Computed values

Cd3Zn3SeTe5 (space group P3m1) by PET-MAD-S 1.6 (machine-learned potential) => lowest ω$_{opt}$(Γ) (< 0 if imaginary) 21.11 cm-1
Mn$_{3}$Fe$_{4}$Co (space group No. 10), at 15 GPa by DFT (PBEsol) => V/N 10.1 Å³ per atom
Cd$_{2}$Sn$_{2}$ZnSe$_{5}$ (space group No. 160), at 1.5 GPa by DFT-LDA => theoretical VBM–CBM gap 0.00 eV
Ga$_{2}$SiSe (space group No. 39) by MACE-MPA-0 (machine-learned potential) => bulk elastic modulus 50 GPa